Within r²SCAN ΔSCF on r²SCAN+rVV10 geometries, a surface Ir atom (bonded to 9 Ir, and to C of the adsorbate; 1.1 Å below the adsorbate-free surface's top heavy atom) beside intact adsorbed CoCp(CO)2 on Ir(111)-(2×2) with 0.25 ML of O in fcc sites (adsorbate coverage of 0.98 per nm²) (remark: its lab check passed, but had no case like this; partly dissociated, with a bond stretched by over 18%; at best metastable, as a reacted form is lower; a bond of the surface opens) is found to have a core-level Ir 4f7/2 binding energy (from the Fermi level, calibrated to one measured line) of 60.89 eV, a core-level Ir 4f7/2 binding-energy shift (relative to the substrate's own line) of 0.08 eV, an initial-state part of the Ir 4f7/2 shift (relative to the substrate's own line) of -0.15 eV and a final-state (screening) part of the Ir 4f7/2 shift (relative to the substrate's own line) of 0.23 eV.
Within rev-vdW-DF2, CH3CHNC(CH3)NC(CH2)CH3 on Ni-terminated delta-Ni2Si(100) (axes b < a < c) is found to have a zero-point energy change on adsorption of 0.07 eV, a net Bader charge on the adsorbate of -0.92 e, a work function change on adsorption (one adsorbate per 1.05 nm²) of -1.05 eV and a highest harmonic wavenumber of the adsorbate of 3134 cm-1.
the gas-phase dissociative ionization e⁻ + dmbd → CH3C(CH2)C(CH)CH3⁺ (rearranged) + H + 2 e⁻ (parent molecule: 2,3-dimethyl-1,3-butadiene) was studied in CCSD(T)//ωB97X-D3(BJ), where its thermochemical threshold energy at 0 K equals 11.08 eV.
Within rev-vdW-DF2, solid V(acac)2O (molecular crystal, space group P-1, Z = 2 in the primitive cell) (remark: this method missed its lab check on differences between like compounds; this functional's sublimation energies depend on the pseudopotentials) is found to have a static sublimation energy (no vibrations) of 141.8 kJ/mol, a sublimation enthalpy at 298 K of 136.6 kJ/mol, an energy to separate the crystal into unrelaxed molecules of 150.3 kJ/mol and an energy change of a free molecule on relaxing from its shape in the crystal of -8.5 kJ/mol.
Within HSE06 on r²SCAN geometries, an O atom (bonded to 3 In and 1 Ga; 3.81 Å from the defect) at an O vacancy (charge +2; the missing O was bonded to 4 In; nearest metals In at 2.0 Å, In at 2.2 Å, In at 2.3 Å, In at 3.0 Å and Ga at 3.2 Å) in amorphous In-Ga-O with In:Ga = 3:1 (remark: such values missed their lab check; a learned potential made the glass) is found to have a quadrupole coupling C_Q of ¹⁷O of 1.70 MHz.
The reaction Ru(chd)(CO)3 → C9H7O3Ru* + H* (by C-H scission; Ru(chd)(CO)3 = tricarbonyl(1,3-cyclohexadiene)ruthenium) at a full inhibitor layer of acetic acid (bound by AcOH → C2H3O2* + ½ H2; 7.6 per nm²), less one molecule per cell, on bare Ru(0001) (1.57 nm² cell, gas at 10 Pa) was studied in transition-state theory on optB88-vdW//r²SCAN+rVV10 (remark: not checked against measurements; with estimated vibrations), where its Arrhenius activation energy of the reaction from the adsorbed state (250 °C) equals 1.73 eV, its log10 of the rate constant of the reaction from the adsorbed state in s⁻¹ (250 °C) equals -6.4 and its log10 of the reaction probability per collision (250 °C) equals -19.5.
A free-standing 1.31 nm diameter [111] nanowire of Au [Fm-3m, cubic] (55-atom repeat unit) was studied in PBEsol on rescaled r²SCAN geometries (remark: not checked against measurements), where its excess energy over the bulk crystal (0 K) equals 0.409 eV/atom and its excess energy per nominal surface area (0 K) equals 1.25 J/m².
Within DFT-r2SCAN, an O atom (of a hydroxyl; neighbours In at 2.10 Å (which has 5 O), In at 2.23 Å (5 O), In at 2.30 Å (5 O); H at 0.974 Å; 0.97 Å from the defect) at interstitial H (charge -1; as a hydroxyl; nearest metals In at 2.4 Å, In at 2.7 Å, In at 2.7 Å, In at 2.7 Å and In at 2.8 Å) in amorphous In-Zn oxide (In:Zn = 5:1) (remark: not checked against measurements; a learned potential made the glass; it may ionize in a larger cell; metals trap two of the electrons, and in HSE06 such forms are almost never as stable as charge +1; without the cell's charged background, about 0.2 eV higher per unit of positive charge; with the core hole its sign may differ) is found to have an initial-state O 1s binding-energy shift (relative to its element's mean in the defect-free film) of 0.65 eV and an initial-state O 1s binding-energy shift (relative to the same atom without the defect) of 0.60 eV.
the AlF2I adsorbate on the Al/Ir-terminated IrAl(110) facet was studied in detailed balance with unit sticking on r²SCAN+rVV10//rev-vdW-DF2 (remark: the same calculation in rev-vdW-DF2 missed its lab check on binding energies; a pose with a barely broken bond is lower; some starts fell apart, so it may be short-lived), where its log10 of the desorption rate constant in s⁻¹ (200 °C) equals -13.3, its log10 of the desorption rate constant in s⁻¹ (300 °C) equals -8.0 and its log10 of the desorption rate constant in s⁻¹ (400 °C) equals -4.3.
Randomly placed Al atoms on Pd sites in Pd2Al3 [P-3m1, trigonal] (Pd-site fraction 15%, overall site fraction 6.0/100) was studied in DFT-PBEsol, where its density equals 5.58 g/cm³ and its volume change from the perfect crystal with as many sites (uncertain by 0.5 points or more) equals 1.6 %.
Within HISS, F-doped amorphous Ga-Zn-O (one F_O, Ga:Zn = 1:1) (O site with d(O–Ga) = 1.91 Å and d(O–Zn) = 1.98, 2.00, 2.02 Å in the defect-free cell) (remark: a learned potential made the glass; not checked against measurements; one site in one model) is found to have a reaction energy of filling the O vacancy (negative if favourable) (from ½F2, charge 0 when empty and +1 when filled, Fermi level at the conduction band minimum) of -4.90 eV and a reaction energy of filling the O vacancy (negative if favourable) (from ½F2, charge +2 when empty and +1 when filled, Fermi level at the conduction band minimum) of -4.62 eV.
F-doped amorphous Ga-Zn-O (one F_O, Ga:Zn = 1:2) (O site with Ga–O = 1.85 Å and Zn–O = 1.97, 2.02, 2.12 Å before defect formation, E_F = E_CBM, chemical potentials from ½F2 and ½O2) was studied in DFT-r2SCAN (remark: a learned potential made the glass; not checked against measurements; one site in one model), where its formation energy (charge +1) equals -0.93 eV and its formation energy (charge -1) equals -0.03 eV.